First-principles data

At the HISS level, a V_O–N complex near the Si(001)/Si4O5N2 interface (0.3 Å from interface 1 on the amorphous Si4O5N2 side) (remark: one site in one model; not checked against measurements) shows a binding energy (positive if bound) relative to a free N atom (charge 0 before and after) of 4.83 eV, a binding energy (positive if bound) relative to a free N atom (Fermi level at the VBM of Si) of 4.87 eV, a binding energy (positive if bound) relative to a free N atom (Fermi level at mid-gap of Si) of 5.21 eV and a binding energy (positive if bound) relative to a free N atom (Fermi level at the CBM of Si) of 5.91 eV.
At the HSE level, an O vacancy with added N near the interface of monoclinic HfO2(001) on amorphous SiO2 (0.8 Å into the monoclinic HfO2 from interface 2) (remark: one site in one model; a lower state of another sort isn't counted; includes a wider rearrangement of the stack; not checked against measurements) shows a binding energy (positive if bound) relative to a free N atom (charge +2 before and after) of 2.81 eV and a binding energy (positive if bound) relative to a free N atom (Fermi level at the VBM of monoclinic HfO2) of 6.11 eV.
At the HSE level, V_O + N near the interface of a-HfO2 on a-InGa3Zn2O8 (0.1 Å from interface 2 on the amorphous HfO2 side) (remark: one site in one model; the defect moves or rebonds away from this site; a lower structure may be missing; the passivant doesn't stay bonded at the defect; includes a wider rearrangement of the stack; its depth differs with its charge; not checked against measurements) shows a binding energy (positive if bound) relative to a free N atom (Fermi level at the VBM of amorphous InGa3Zn2O8) of 7.13 eV.
According to r²SCAN, an O vacancy with added N near the SiO2/Si(001) interface (model 2) (0.8 Å from interface 1 on the Si side) (remark: one site in one model; includes a wider rearrangement of the stack; its depth differs with its charge; not checked against measurements) has a binding energy (positive if bound) relative to a free N atom (charge 0 before and after) of 5.79 eV, a binding energy (positive if bound) relative to a free N atom (Fermi level at the VBM of Si) of 6.04 eV, a binding energy (positive if bound) relative to a free N atom (Fermi level at mid-gap of Si) of 5.79 eV and a binding energy (positive if bound) relative to a free N atom (Fermi level at the CBM of Si) of 5.79 eV.
According to HSE, V_O + N near the interface of a-Al2O3 on a-InGaZn4O7 (1.0 Å from interface 1 on the amorphous InGaZn4O7 side) (remark: one site in one model; a lower structure may be missing; a nearby site is lower; a lower state of another sort isn't counted; includes a wider rearrangement of the stack; an unsure charge correction; not checked against measurements) has a binding energy (positive if bound) relative to a free N atom (Fermi level at the VBM of amorphous InGaZn4O7) of 5.33 eV.